Computed values

According to HSE06-D3(BJ)//r²SCAN+rVV10, the reaction MoCl5 → MoCl4* + Cl* at a full inhibitor layer of butanethiol (bound by BuSH + OH* → C4H9S* + H2O; 3.1 per nm²) on amorphous Ta2O5 with 4.7×10¹⁴ OH/cm² (1.27 nm² cell) (remark: not checked against measurements; one patch of a glass that a learned potential made; other bonds change too; the slab has a lower form) has a reaction energy to the adsorbed products, relative to the separated reactants of -1.50 eV.
According to RPBE//rev-vdW-DF2, the reaction Ru(EtCp)* + H* → Ru* + EtCpH* on Ru(0001) (EtCpH: 1-ethylcyclopentadiene) (remark: this method puts whole depositions too far uphill) has an energy change of the surface reaction, each species adsorbed on its own of 1.38 eV.
At the optB88-vdW//rev-vdW-DF2 level, the reaction Ni(CH2CHCH2)(Cp)* + H* → Ni(Cp)* + CH3CHCH2* on Si-terminated NiSi2(111) (remark: this method puts whole depositions too far uphill) shows an energy change of the surface reaction, each species adsorbed on its own of -1.33 eV.
According to r²SCAN+rVV10//rev-vdW-DF2, the reaction SiH2N(C(CH3)(NCH3))(CH3)* → SiHN(C(CH3)(NCH3))(CH3)* + H* on Co/Si-terminated CoSi(100) (remark: not checked against measurements; the slab's lower magnetic state isn't used) has an energy change of the surface reaction, each species adsorbed on its own of 0.24 eV.